Simulation summary

DFT (r2SCAN) predicts that Zn4MnS5 (zinc manganese sulfide) [P3m1] (at a temperature of 300 K) has a cubic anharmonic force as a percentage of the harmonic force at classical thermal displacements of 21 and a four-phonon percentage of the total scattering rate of heat-carrying phonons of 28.

DFT (r2SCAN) predicts that AsPRh [P21/c] (at a temperature of 600 K) has a cubic anharmonic force as a percentage of the harmonic force at classical thermal displacements of 17, a four-phonon percentage of the total scattering rate of heat-carrying phonons of 5 and a wave-like tunneling share of κ_L in percent of 1.